DFT results

r²SCAN on r²SCAN+rVV10 geometries gives an isolated slab with 6 metal-atom layers built from bulk P42/nmc ZrO2 in the (101) orientation (indexed on a 3.6 × 3.6 × 5.2 Å cell, with 2 H2O taken up on each face, doped with 1 Ge for Zr per 45 Å² cell, dopants in the second cation layer) (remark: not checked against measurements) a solution energy (taking up rutile GeO2 and giving off monoclinic ZrO2) of 0.112 eV per Ge.